Computed values

According to LDA, monolayer In2Se3 with the α-In2Se3-type structure (in a form with sixfold metals and the middle anion centred (AbCaB), on the polar form's lattice) (remark: not checked against measurements) has a total energy referenced to the polar state of 45.30 meV per 5-atom cell.